First-principles data

CaPoO3 (space group Pnma) was studied in DFT-r2SCAN, where its density equals 6.74 g/cm3, its signed distance to the hull of all other phases (positive above) equals 54 meV/atom and its E_coh equals 4.51 eV atom⁻¹. cubic Cs₂AgSbBr₆ was studied in r2SCAN+rVV10, where its density equals 4.69 g/cm3, its signed distance to the hull of all other phases (positive above) equals -4 meV/atom and its E_coh equals 2.88 eV atom⁻¹. Within DFT-r2SCAN, SrPdPb (space group Pnma) is found to have a density of 8.53 g/cm3, an E_coh of 3.58 eV atom⁻¹ and a DOS at E_F of 0.43 per eV per atom. Within r2SCAN+rVV10, CaMgSn₂O₆ (space group R3) is found to have a density of 5.55 g/cm3, a signed distance to the hull of all other phases (positive above) of 47 meV/atom and an E_coh of 5.24 eV atom⁻¹. LaPtH (space group Cmcm) was studied in r2SCAN+rVV10, where its density equals 10.64 g/cm3, its signed distance to the hull of all other phases (positive above) equals 35 meV/atom, its E_coh equals 5.16 eV atom⁻¹ and its DOS at E_F equals 0.12 per eV per atom. melilite-type Ca₂BeSi₂O₇ was studied in DFT-r2SCAN, where its density equals 3.12 g/cm3, its signed distance to the hull of all other phases (positive above) equals -11 meV/atom and its E_coh equals 6.34 eV atom⁻¹. Experiment gives it a density of 3.113 g/cm³ (gugiaite, X-ray density). Within DFT-r2SCAN, PbTh(PO4)2 (space group I-4m2) is found to have a density of 6.37 g/cm3 and an E_coh of 5.95 eV atom⁻¹. AgPo2I (space group P21/c) was studied in r2SCAN+rVV10, where its density equals 7.73 g/cm3, its signed distance to the hull of all other phases (positive above) equals 23 meV/atom and its E_coh equals 2.50 eV atom⁻¹. Within r2SCAN+rVV10, AcIn (space group Pm3̄m) is found to have a density of 8.33 g/cm3, an E_coh of 3.80 eV atom⁻¹ and a DOS at E_F of 0.564 per eV per atom. Within DFT-r2SCAN, UAl₄ (space group Cmmm) is found to have a density of 6.10 g/cm3, a signed distance to the hull of all other phases (positive above) of 44 meV/atom, an E_coh of 4.15 eV atom⁻¹ and a DOS at E_F of 0.46 per eV per atom. Experimentally, UAl4 (orthorhombic, Imma) has a density of 6.06 g/cm³. Within r2SCAN+rVV10, CaIr₂Ge₂ (space group I4/mmm) is found to have a density of 10.68 g/cm3, a signed distance to the hull of all other phases (positive above) of -104 meV/atom, an E_coh of 5.83 eV atom⁻¹ and a DOS at E_F of 0.25 per eV per atom. Within DFT-r2SCAN, wolframite-type GaTaO4 (space group P2/c) is found to have a density of 8.22 g/cm3, a signed distance to the hull of all other phases (positive above) of -15 meV/atom and an E_coh of 6.38 eV atom⁻¹.